Simulation summary

Crystal; Symmetry; Case; Theory; Remark; Result
Co2FeNi; P4/mmm; -; DFT-PBEsol; -; "density of states within about 0.2 eV of the Fermi energy 1.099 states/eV per atom; ⟨vF⟩ 2.907 10⁵ m/s; spin polarization ratio near the Fermi energy -66.64 %; maximum atom-resolved spin moment 2.451 μ_B; shear modulus (VRH average) 86.79 GPa; Hill-averaged Young's modulus 229.3 GPa"
marcasite-type osmium diphosphide(010); Pnnm; t_film = 11.8 Å; DFT-PBEsol; -; calculated minimum direct band gap 0.611 eV
InGaSe2; P-6m2; neutral In vacancy, 32-atom cell, from the pure elements; DFT (LDA); doubtful: it includes the strain energy of another functional's geometry; formation energy 2.5 eV
TiReS4; -; Bi substituting for Re in a sheet, under -0.75% of biaxial strain in its plane, 25% Bi; DFT-PBEsol; doubtful; workfunction 5.8 eV
CoCu(100); C2/m; t_film = 8.1 Å; AM05; -; "density of states within about 0.2 eV of the Fermi energy 0.958 states/eV per atom; spin polarization ratio near the Fermi energy -61.65 %; maximum atom-resolved spin moment 1.631 μ_B"
ScZnAlO4; R3m; (11-20) surface, 8.0 Å film; DFT-HSE06; -; calculated energy band gap 4.8 eV
aluminium oxide; -; (0001)-oriented slab, ≈9 Å thick, Al → Ga substitution at the outermost Al sites; DFT-PBEsol; -; E_vac − E_VBM 6.4 eV
arsenopyrite iron sulfarsenide(010); -; t_film = 5.6 Å; DFT-PBEsol; doubtful; E_vac − E_VBM 5.0 eV
AlGaIn2P4; Cm; -; MACE-MPA-0 (machine-learned potential); -; atomic volume 24 Å3/atom
ordered Ta0.75Nb0.25S2; -; substitutional Se impurity at the S site (SeS) (next to 1 Nb and 2 Ta) in a sheet, 1 of 24 replaced; DFT-PBE; -; workfunction 5.9 eV
ordered AlAs0.5Sb0.5(11-20); R3m; t_film = 4.2 Å; r2SCAN+rVV10; -; electron affinity χ 3.7 eV
A15 GeTa3; -; -; SCAN; doubtful; density of states within about 0.4 eV of the Fermi energy 0.871 states/eV per atom